First-principles data

Compound & Case & Functional & Remark & Arrhenius activation energy for molecular desorption (250 °C) [eV] & log10 of the rate coefficient for molecular desorption in s⁻¹ at 150 °C & log10 of the rate coefficient for molecular desorption in s⁻¹ at 250 °C & log10 of the rate coefficient for molecular desorption in s⁻¹ at 350 °C & log10 of the rate coefficient for molecular desorption in s⁻¹ at 450 °C \\
\hline
SiOCH model surface of methylated a-SiO$_{2}$ (2.8 Si-CH$_{3}$/nm², 1.4 OH/nm²) & dicarbonyl(methylcyclopentadienyl)(nitrosyl)molybdenum adsorbed, 1.45 nm² periodic slab model & transition-state theory on optB88-vdW//r²SCAN+rVV10 & not checked against measurements; one patch of a glass that a learned potential made; the slab may have a lower form & 0.92 & 7.5 & 9.6 & 11.1 & 12.1 \\